Calculations on La3AgGeO7 [P6_3] with r2SCAN yield a formation energy of -2.77 eV/atom.
With PBEsol, we obtain for La6PtZn2 [P-62m] a formation energy of -0.36 eV/atom.
With r2SCAN, we obtain for SrPdPtH3 [I4mm] a formation energy of -0.45 eV/atom.
Calculations on Rb2Zn(N3)4 [Pca21] with r2SCAN yield a formation energy of 0.07 eV/atom.
When Tl2WO4 (phase not stated) is measured, the formation enthalpy is -1159 kJ/mol (298 K). Calculations on Tl2WO4 [P-3m1] with HSE06 yield a formation energy of -1.60 eV/atom.
Calculations on CsGeBrCl2 [P3_1] with r2SCAN+rVV10 yield a formation energy of -1.48 eV/atom.
Calculations on Zr3NbAsTe3 [P-6m2] with r2SCAN yield a formation energy of -0.93 eV/atom.
Calculations on CdB21N21 [P-6] with r2SCAN+D4 yield a formation energy of -1.33 eV/atom.
Calculations on Zn2PtTe2I4 [P-3m1] with vdW-DF3-opt2 yield a formation energy of -0.42 eV/atom.
Calculations on MnRuAl2 [P4/mmm] with r2SCAN yield a formation energy of -0.57 eV/atom.
With r2SCAN, we obtain for PtBeSi3 [P3m1] a formation energy of -0.18 eV/atom.
Experimentally, AlAs (F-43m) has a formation enthalpy of -116.3 kJ/mol, or -0.6027 eV/atom (298.15 K). With r2SCAN, we obtain for NiAs-type AlAs [P63/mmc] a formation energy of -0.31 eV/atom.
With r2SCAN, we obtain for ZnGa2O4 [I-42d] a formation energy of -1.94 eV/atom.
With r2SCAN, we obtain for AgMgCl3 [Cmcm] a formation energy of -1.52 eV/atom.
With r2SCAN, we obtain for TlY(TeO3)2 [P21/c] a formation energy of -1.80 eV/atom.
With r2SCAN+rVV10, we obtain for K2NaBAs2 [Immm] a formation energy of -0.43 eV/atom.